DFT results

At the DFT (LDA) level, a (11-20) slab of Nb3V4Sn2 [P-3m1] (6.7 Å thin film) (remark: doubtful: it includes the strain energy of another functional's geometry) shows a surface energy σ of 2.37 J m⁻².
According to MS-PBEl, the (10-10) surface of CsMo3Te3 [P63/m] (8.7 Å film) (remark: doubtful: it includes the strain energy of another functional's geometry) has a surface energy σ of 0.09 J m⁻².
At the DFT (r2SCAN) level, a (11-20) slab of MgCdSSe [P3m1] (10.4 Å thin film) shows a surface energy σ of 0.47 J m⁻².
According to DFT (r2SCAN), a (10-10) slab of vanadium [Im-3m] (11.1 Å thin film) has a surface energy σ of 2.93 J m⁻². In experiments on V (bcc, Im-3m), the mean surface energy is 2.5 J/m².